compound; system; theory; remark; passivation reaction energy (negative if exothermic) exchanging atoms with H2 molecules and O2 molecules (Fermi level at mid-gap of Si) [eV]; passivation reaction energy (negative if exothermic) from H2O (Fermi level at mid-gap of Si) [eV]
an O vacancy with added H and OH near the interface of SiO2 on Si(001) (model 2); 0.8 Å into the Si from interface 1; HSE06 hybrid DFT; "one site in one model; a lower structure may be missing; not checked against measurements"; -3.28; -0.66
an O vacancy with added H and OH near the interface of Si4O5N2 on Si(001); 0.3 Å into the amorphous Si4O5N2 from interface 1; HSE06 hybrid DFT; "one site in one model; a lower structure may be missing; its depth differs with its charge; not checked against measurements"; -4.06; -1.45